Calculated properties

| Compound | Space group | Case | Method | Remark | Result |
|---|---|---|---|---|---|
| LiNbO3-type ZnSnO3 | R3c, No. 161 | Ag at the Sn position, 1 out of 8 | r²SCAN | - | ΔE_sub 7.00 eV |
| tetragonal CaIrGa3 | I4mm, No. 107 | - | PET-MAD-S 1.6 (machine-learned potential) | - | volume 19.4 Å^3/atom |
| (11-20) hexagonal LaSeF surface | P63/mmc, No. 194 | t_film = 6.3 Å | r²SCAN | - | surface formation energy 0.91 J m-2 |
| orthorhombic Ta2Rh3 | Fdd2, No. 43 | neutral interstitial O atom, 30-site supercell | HSE | - | density of electronic states g(E) within roughly 0.4 eV on either side of the Fermi level 0.423 states/eV per atom |
| rhombohedral YLu2ScO6 | R3, No. 146 | P at the O position (site 1 of 2), 1 out of 24 | GGA-PBEsol | - | M_tot per cell 1 Bohr magnetons; maximum spin magnetic moment on a single atom 0.387 Bohr magnetons |
| cubic Sc8Mg3ZnGa4 | Pm-3m, No. 221 | - | r²SCAN | - | volume 19.8 Å^3/atom |
| trigonal In2Al6P5As3 | P3m1, No. 156 | neutral P-site vacancy (site 1 of 5), 48-site supercell, all Δμ = 0 relative to the elemental phases | PET-OMat-S (machine-learned potential) | - | formation energy E_f 3.81 eV |
| Cd3HgTe4 | I-42m | Al substituting for Cd (site 2 of 2), 1 in 15 | HSE | doubtful | ΔE_sub 0.80 eV |
| rhombohedral V2IrC | R3m, No. 160 | - | GGA-PBEsol | - | density of electronic states g(E) within roughly 0.2 eV on either side of the Fermi level 0.586 states/eV per atom; average Fermi velocity 3.052 10⁵ m/s; arithmetic mean of the Voigt and Reuss shear moduli 154.9 GPa; polycrystalline Young's modulus (Hill) 395.7 GPa; C11 502.4 GPa; C12 180.9 GPa |
| Ba2CaAu | P4mm | Zr substituting for Ba (9-fold site), 1 in 16 | r²SCAN | - | density of electronic states g(E) within roughly 0.4 eV on either side of the Fermi level 0.979 states/eV per atom |
| RhCo2 | P4/nmm | (100) surface, 10.3 Å film | HSE | doubtful: it includes the strain energy of another functional's geometry | surface formation energy 2.12 J m-2 |
| monoclinic Sc2ZnSnN4 | Pm, No. 6 | neutral Sn-on-Sc antisite defect (site 2 of 2), 32-site supercell | r²SCAN | - | average outward breathing displacement of the defect's nearest neighbours -0.017 angstrom; maximum host-atom displacement 0.057 angstrom |
| (1 0 0) tetragonal SrPd2InSi surface | P4/nmm, No. 129 | t_film = 6.5 Å | r²SCAN | - | density of electronic states g(E) within roughly 0.2 eV on either side of the Fermi level 0.481 states/eV per atom |
| hexagonal Mn2Ge | P-62m, No. 189 | - | GGA-PBEsol | - | unit cell dimension a 6.430 angstrom; c 3.329 angstrom; ρ_calc 7.627 g/cm³; average nearest-neighbor distance 2.443 angstrom; closest atom–atom distance 2.366 angstrom |
| SrRh2P2 | P3221 | Ir substituting for Rh (site 2 of 2), 1 in 12 | r²SCAN | - | ΔE_sub 0.11 eV |
| NaLi2Lu3Rh3Sb3 | Imm2 | - | GGA-PBEsol | doubtful | low-frequency dielectric constant 29.3 |
| monoclinic Nb5GaSn2 | C2/c, No. 15 | - | r²SCAN | - | heat of formation -0.31 eV atom⁻¹ |
| (1 0 0) monoclinic K2HOBr surface | P21/m, No. 11 | t_film = 6.3 Å | WC | doubtful: it includes the strain energy of another functional's geometry | surface formation energy 0.18 J m-2 |
| (1 1 0) monoclinic Ca2ZnGa6 surface | C2/m, No. 12 | t_film = 15.1 Å | HISS | - | theoretical E_gap 0.00 eV |
| (0 0 1) tetragonal Sc2MoO6 surface | P42/mnm, No. 136 | t_film = 4.6 Å | GGA-PBEsol | - | surface formation energy 1.57 J m-2 |
| orthorhombic In3As2Sb | Cmc21, No. 36 | - | MACE-MPA-0 (machine-learned potential) | - | frequency of the lowest Γ-point optical mode (negative values denote imaginary frequencies) 33.78 1/cm |
| tetragonal CoIrSi4 | P4/mmm, No. 123 | neutral Si-on-Co antisite defect, 24-site supercell | r²SCAN | - | density of electronic states g(E) within roughly 0.4 eV on either side of the Fermi level 0.240 states/eV per atom |
| L12 Mn3Ge | Pm-3m, No. 221 | Sn at the Mn position, 1 out of 24 | r2SCAN+rVV10 | doubtful | M_tot per cell 68.22 Bohr magnetons |
| Heusler TiCo2Al | Fm-3m | Cu substituting for Ti, 25% Cu | GGA-PBEsol | - | density of electronic states g(E) within roughly 0.4 eV on either side of the Fermi level 0.670 states/eV per atom; M_tot per cell 0.000 Bohr magnetons; maximum spin magnetic moment on a single atom 0.000 Bohr magnetons |